{"formula": "Li3Y3TiTe8", "sg": "R-3m", "xc": "r²SCAN+rVV10", "occupation n_4d per Y atom": 1.9, "occupation n_3d per Ti atom": 2.6, "occupied Ti 3d band center relative to the valence band maximum [eV]": -2.28, "occupation n_5s per Te atom": 1.7, "occupied Te 5s band center relative to the valence band maximum [eV]": -10.64, "occupation n_5p per Te atom": 4.7}
{"formula": "tetragonal Hf2 Ir3 Ni1 Si4", "sg": "P-4m2", "xc": "r²SCAN", "occupation n_3p per Si atom": 2.9, "barycentre of the filled part of the Si 3p band referenced to the Fermi energy [eV]": -4.59}
{"formula": "HfSnBr6", "sg": "P-31c", "xc": "r²SCAN+rVV10", "occupation n_5d per Hf atom": 2.5, "occupation n_5s per Sn atom": 2.0, "occupied Sn 5s band center relative to the valence band maximum [eV]": -4.77, "occupation n_5p per Sn atom": 1.4, "occupation n_4p per Br atom": 5.3, "occupied Br 4p band center relative to the valence band maximum [eV]": -2.40}
{"formula": "tetragonal Ba2 In4 Pd3 Rh1", "sg": "P-4m2", "xc": "r²SCAN", "occupation n_5p per Ba atom": 5.9, "barycentre of the filled part of the Ba 5p band referenced to the Fermi energy [eV]": -13.60, "occupation n_4d per Rh atom": 8.6, "barycentre of the filled part of the Rh 4d band referenced to the Fermi energy [eV]": -1.88, "occupation n_4d per Pd atom": 9.4, "barycentre of the filled part of the Pd 4d band referenced to the Fermi energy [eV]": -3.01}